1. ordered AlP0.5Sb0.5 [P-4m2, no. 115], [100] axis strained uniaxially by +1.2%: rev-vdW-DF2 lowest optical phonon at the zone centre (negative if imaginary) 97.35 cm⁻¹
2. greenockite (CdS), sheared by +2.25% between the [11-20] and [0001] axes: PBE lowest optical phonon at the zone centre (negative if imaginary) 44.31 cm⁻¹